DFT results

Within r2SCAN+rVV10//rev-vdW-DF2, the reaction Mo((CH3)3CN)2* + O* → Mo(CH3C(CH2)(CH3)N)((CH3)3CN)* + OH* on Mo(321) (remark: this method puts whole depositions too far uphill) is found to have a reaction energy (each species adsorbed separately) of -0.27 eV. an O vacancy near the interface of amorphous HfO2 on amorphous In3GaZn2O8 (2.9 Å into the amorphous In3GaZn2O8 from interface 1) was studied in HISS (remark: one site in one model; the glass itself may hold the carrier; includes a wider rearrangement of the stack; a lower structure may be missing; the same calculation in HSE06 missed its lab check), where its transition level above valence band of amorphous In3GaZn2O8 (+2/0) equals 3.14 eV. Li on Zn's site next to N on O's site in InGaZnO4 (P2/m) (Ga and Zn ordered in rows, charge +3, spin 1/2, on the O site with 2 Ga and 2 Zn at a mean 1.99 Å, about C1 symmetry, nucleus: O with 1 N at 1.38 Å and 2 Ga at 2.00 to 2.11 Å, 1.38 Å from the atom with the most spin) was studied in r2SCAN on HSE06 geometries, where its quadrupole coupling eQVzz/h of ¹⁷O equals -11.8 MHz and its net spin on the atom (in its Voronoi cell) equals 0.107 electrons. Within r2SCAN+rVV10//rev-vdW-DF2, the CH₃CH₂CHC adsorbate on Rh(211) (remark: the same calculation in rev-vdW-DF2 missed its lab check; the slab's lower magnetic state isn't used) is found to have a formation energy (against CH4(g) and H2(g)) of 2.62 eV. near-interface H interstitial in Si₃N₄/Si(001) (0.3 Å from interface 2 into the Si, q = +1: bonded to 1 N, q = -1: bonded to 1 Si) was studied in HSE06 hybrid DFT (remark: one site in one model), where its net spin moment (charge state +1) equals 0.00 μB, its length of the H atom's shortest bond, to N (charge state +1) equals 1.027 Å and its intrinsic atomic orbital (IAO) charge of the H atom (charge state +1) equals 0.31 e. Within r2SCAN on r2SCAN+rVV10 geometries, an N atom (bonded to 2 C) of intact adsorbed 1,2,4-triazole on Ru(0001), with a full layer of H in fcc hollows (coverage 0.99 per nm²) is found to have a Bader charge of N (ground state) of -1.24 e. A H–vacancy defect pair (Hᵢ–V_{O}) in hexagonal lanthanum oxide (P3̄m1) (minimum-energy configuration at every charge state) was studied in HSE06 hybrid DFT (remark: the supercell may bias an open shell's anisotropy; not checked against measurements), where its lowest principal value of the elastic dipole (positive if it expands the crystal) (charge -3, Fermi level at the valence band top) equals 6.6 eV, its middle principal value of the elastic dipole (positive if it expands the crystal) (charge -3, Fermi level at the valence band top) equals 13.1 eV and its highest principal value of the elastic dipole (positive if it expands the crystal) (charge -3, Fermi level at the valence band top) equals 13.1 eV. the gas-phase reaction Hf(tBu)4 → HfH(tBu)3 + Me2C=CH2 was studied in ωB97M(2)//PBE0-D3(BJ) (remark: not checked against measurements), where its activation enthalpy at 298 K (one step) equals 151.5 kJ/mol.